Crystal; Space group; System; Functional; Remark; Energy difference ΔE with respect to the R3 arrangement having 71% dissimilar-atom pairs [meV per atom]
SrLa2SnO6; R3; R3 ordering, 67% unlike pairs; AM05; doubtful: it includes the strain energy of another functional's geometry; -4.530